First-principles data

| compound | symmetry | case | method | result |
|---|---|---|---|---|
| Ag2 Ba1 F2 Sr1 Te2 | P4mm | Tm dopant on an Ag site, at the allowed chemical potentials that minimize its formation energy | r2SCAN with HSE06 band edges | charge-state +2 formation energy (E_F at the VB maximum) 1.49 eV; charge-state 0 formation energy (E_F at the VB maximum) 4.81 eV; charge-state -1 formation energy (E_F at the VB maximum) 6.97 eV; charge-state -2 formation energy (E_F at the VB maximum) 9.07 eV; charge-state -3 formation energy (E_F at the VB maximum) 11.85 eV; charge-state -4 formation energy (E_F at the VB maximum) 14.53 eV |
| mercury cadmium selenide HgCd3Se4 | Pmn21 | H_i | r2SCAN+rVV10 with HSE06 band edges | (0/+) level relative to the valence band maximum 1.13 eV; (0/+) level's depth below the conduction band minimum 0.01 eV |